Calculated properties

unsupported (001) nanosheet comprising 6 cationic layers of m-Hf$_{0.5}$Zr$_{0.5}$O$_{2}$ (P21/c), Hf and Zr in alternate planes, 2×1 cell, bare, doped with 2 Sc for Hf and 1 O vacancy per 53 Å² cell, dopants in the second cation layer at the face with the lower vacuum level before doping by r2SCAN on r2SCAN+rVV10 geometries (remark: not checked against measurements) => E$_{sol}$, Sc from bixbyite Sc$_{2}$O$_{3}$, monoclinic HfO$_{2}$ given off 0.535 eV per Sc, dopant-induced change in the vacuum energy difference across the slab (surface with higher E$_{vac}$ before doping minus the opposite surface) -0.43 eV
In-Ga-Zn oxide (amorphous, 4:1:1 metal atomic ratio), O atom (bonded to 3 In and 1 Zn; 3.44 Å from the defect) at an O vacancy (charge 0; the missing O was bonded to 4 In; nearest metals In at 1.6 Å, In at 1.9 Å, In at 2.0 Å, In at 2.7 Å and In at 3.6 Å) by r²SCAN (remark: such values missed their lab check; a learned potential made the glass) => oxygen-17 quadrupolar coupling C_Q -2.01 MHz, quadrupole asymmetry parameter η 0.17
the reaction SiBr2N(CH3)2* → SiBrN(CH3)2* + Br* on Si-terminated C49-TiSi2(021) (axes a < c < b) by RPBE//rev-vdW-DF2 (remark: not checked against measurements) => reaction energy with each species adsorbed separately -0.69 eV
gas-phase protolysis Ir(acac)(cod) + (CH3)2NNH2 → Ir(CH3N(CH3)NH)(cod) + Hacac, Hacac: acetylacetone (enol), acac: acetylacetonate, cod: 1,5-cyclooctadiene by transition-state theory with Eckart tunneling on ωB97M-V//ωB97X-D3(BJ) (remark: this method missed its lab check on rates) => decadic logarithm of the fraction of reactive collisions in the infinite-pressure limit at 100 °C -16.4, decadic logarithm of the fraction of reactive collisions in the infinite-pressure limit at 200 °C -14.4, decadic logarithm of the fraction of reactive collisions in the infinite-pressure limit at 300 °C -13.0, decadic logarithm of the fraction of reactive collisions in the infinite-pressure limit at 400 °C -12.0
bilayer of WSiGeN4 (N-Si-N-W-N-Ge-N from the bottom) on MoSi2N4 in AbBcBbA BcCaCcB stacking, sites lettered from the bottom, anions in capitals, strained to a common lattice by HSE06-D3(BJ) on r2SCAN+rVV10 geometries (remark: not checked against measurements) => potential step ΔV (upper minus lower vacuum) -421.3 mV
the reaction Ni(CH3N(CH2)CH2CH2N(CH3)CH3)* → Ni* + CH3N(CH2)CH2CH2N(CH3)CH3* on Al-terminated NiAl(100) by r2SCAN+rVV10//rev-vdW-DF2 (remark: the same calculation in rev-vdW-DF2 missed its lab check; the barrier may be far too high, as the top wasn't joined to the reactant; no saddle, as the path falls straight to the products) => proposed-path barrier height above the adsorbed initial state 0.87 eV
(101) surface of α-cristobalite SiO$_{2}$ with 4.9 Q³ silanols/nm², band of the symmetric C-H stretch of CH3 bonded to N (5 modes per cell) at the reacting site after the step La-O-H* + Hf(NMe2)4 → La-O-Hf(NMe2)3* + HNMe2 (earlier: LaCp3 binds at O-H and loses Cp as CpH, then H2O replaces the grafted group's Cp with OH, releasing CpH (twice)), 1.6 nm² cell by r2SCAN+rVV10 (remark: such values missed their lab check in r2SCAN+rVV10; other bonds also changed, which the equation doesn't show; the product may have lower forms) => ω$_{harm}$ (intensity-weighted mean) 2928 cm-1, band position with Morse anharmonic correction 2799 cm-1, harmonic freq. (deuterated, H → D) 2102 cm-1
Ba-doped antipolar orthorhombic Pbca Hf$_{0.5}$Zr$_{0.5}$O$_{2}$ with 3.12% Ba on the cation sites and 1.56% charge-compensating O vacancies on the O sites, clamped to the polar phase's (001) plane at -3% biaxial strain, in its own lowest orientation, one quasi-random Zr16Hf15BaO63 cell by r2SCAN+rVV10 => effective coordination number of barium 7.1, mean interatomic distance from Ba to its bonded neighbors 2.614 angstrom, effective coordination number of hafnium 6.7, mean interatomic distance from Hf to its bonded neighbors 2.122 angstrom, effective coordination number of zirconium 6.7, mean interatomic distance from Zr to its bonded neighbors 2.140 angstrom
c-In$_{2}$O$_{3}$, silver incorporated on the indium sublattice, charge -1, spin 1/2, on the In site with 6 O at a mean 2.19 Å, about C2 symmetry, nucleus: O with 1 Ag at 2.12 Å and 3 In at 2.15 to 2.20 Å, 2.12 Å from the atom with the most spin, mean of 2 alike by HSE06 => principal component of A(¹⁷O) with the smallest absolute value -38.5 MHz, ¹⁷O principal hyperfine coupling constant (middle by magnitude) -38.6 MHz, principal component of A(¹⁷O) with the largest absolute value -107 MHz, core-polarization contribution to the ¹⁷O isotropic hyperfine coupling constant 19.2 MHz
non-crystalline Si$_{2}$N$_{2}$O with functional groups at areal densities of 1.7 nm⁻² (NH$_{2}$), 3.4 nm⁻² (OH) and 3.4 nm⁻² (NH), etch step (*NH)2(*O)Si(OH) + HF(g) + NH3(g) → (*NH)(*O)SiF(OH) + *NH2 + NH3(g) (HF breaking the Si-N back bond, with NH3 as the proton's relay), at the Si that starts bonded to O at 1.62, O at 1.66, N at 1.70 and N at 1.73 Å, whose 1.73 Å bond breaks, 1.18 nm² cell by RPBE//r2SCAN+rVV10 (remark: not checked against measurements; its edge-sharing tetrahedra may be unusually reactive; one patch of a glass that a learned potential made; one site of one small amorphous model; the surface is metastable, as it has a lower form) => overall reaction energy (isolated reactants to isolated products) -0.56 eV, energy of the adsorbed products relative to the separated reactants -0.52 eV, energy required to desorb the volatile reaction product -0.04 eV
intermediate species in the vapor-phase ligand exchange of SnH$_{2}$Cl$_{2}$ with AlH$_{3}$ producing SnH$_{3}$Cl and AlH$_{2}$Cl, singlet, with both the old and the new bonds by PBE0-D3(BJ)//ωB97X-D3(BJ) (remark: not checked against measurements) => relative enthalpy ΔH at 298 K (isolated reactants taken as zero) -66.2 kJ/mol
hydroxylated rutile SnO2(110), with 4.7 terminal OH and 4.7 bridging OH per nm², ordered monolayer of the aminosilane C8H21NSi (O-H* + R-SiMe2(NMe2) → O-SiMe2R* + HNMe2, R = butyl), 3.11 molecules per nm², 2 per cell by rev-vdW-DF2 (remark: sensitive to the slab's thickness) => number of tail bonds in the gauche conformation 0 per cell, mean number of surface anchoring bonds 1 per molecule, average distance from the adsorbate's Si to the surface O atoms it is bonded to 1.72 angstrom
pristine copper (111) substrate, surface Cu atom (bonded to 9 Cu, and to N of the adsorbate; 0.4 Å above the adsorbate-free surface's top heavy atom; one of 3 alike) beside intact adsorbed ZrCp(NMe2)3, coverage 0.67 per nm² by r2SCAN+rVV10 => Cu-Cu bond length (min) 2.55 angstrom, length of the longest copper–copper bond 2.75 angstrom, copper–nitrogen bond distance to the adsorbate 2.21 angstrom
corundum (Al$_{2}$O$_{3}$), vacancy–gallium complex (V$_\text{O}$–Ga$_\text{Al}$), charge +1, spin 1/2, about C1 symmetry, nucleus: O with 3 Al at 1.86 to 1.97 Å and 1 Ga at 1.90 Å, 1.9 Å from the atom with the most spin by HSE06 (remark: this charge is never the stable one) => principal component of A(¹⁷O) with the smallest absolute value -14.1 MHz, ¹⁷O principal hyperfine coupling constant (middle by magnitude) -14.2 MHz, principal component of A(¹⁷O) with the largest absolute value -32.1 MHz, core-polarization contribution to the ¹⁷O isotropic hyperfine coupling constant 4.52 MHz
Ge–O scission in SiGe oxide by F⁻(aq) (cluster model: Ge(OH)$_{3}$-OSiH$_{3}$), 4 further explicit waters, etchant at 1 mol/L, associative path by B3LYP-D4/C-PCM (remark: this method missed its lab check) => increase in Gibbs energy at 25 °C across the pair of points setting the barrier in ωB97M-V 47.4 kJ/mol
In-Ga-Zn oxide (amorphous, 1:4:1 metal atomic ratio), O atom (bonded to 3 Ga at 1.83 to 1.96 Å), defect-free, quenched sample 8 by r2SCAN with semicore states (remark: such values missed their lab check; a learned potential made the glass) => oxygen-17 quadrupolar coupling C_Q 4.71 MHz